Calculated properties

* Ti3Ru2Cu in P4/mmm, Au substituting for Cu, 1 in 4: HSE energy of substitution -0.69 eV
* CaMgLa$_2$ (110) in #99, slab thickness = 5.2 Å: BEEF-vdW (remark: doubtful: it includes the strain energy of another functional's geometry) surface energy 0.69 J/m^2